First-principles data

According to r2SCAN+rVV10, a C atom (bonded to N and 3 C; one of 2 alike) of intact adsorbed SiH2(NHtBu)2 on Ru(0001) surface with a monolayer of hydrogen adsorbed at fcc hollow sites (coverage 0.63 × 10¹⁴ cm⁻²) (remark: at best metastable, as a reacted form is lower) has a bond length C-N of 1.48 Å, a bond length C-C of 1.53 Å and a height above the adsorbate-free surface's top heavy atom of 4.4 Å.